Computed values

Compound  Symmetry  Method  Result
Zn2(BO3)Cl  R-3c  r2SCAN meta-GGA  mean net atomic charge of Zn from Bader analysis 1.35 e; mean net atomic charge of B from Bader analysis 2.42 e; mean net atomic charge of O from Bader analysis -1.48 e; mean net atomic charge of Cl from Bader analysis -0.67 e
tungsten chromium boride (W₂CrB₂)  #127  r2SCAN meta-GGA  mean net atomic charge of W from Bader analysis 0.75 e; mean net atomic charge of Cr from Bader analysis 0.60 e; mean net atomic charge of B from Bader analysis -1.05 e
Sr2As2S5  Pca21  r2SCAN meta-GGA  mean net atomic charge of Sr from Bader analysis 1.59 e; mean net atomic charge of As from Bader analysis 0.82 e; mean net atomic charge of S from Bader analysis -0.96 e
(ClO2)GeF5  C2221  r²SCAN+rVV10  mean net atomic charge of Ge from Bader analysis 2.80 e; mean net atomic charge of Cl from Bader analysis 2.46 e; mean net atomic charge of O from Bader analysis -0.83 e; mean net atomic charge of F from Bader analysis -0.72 e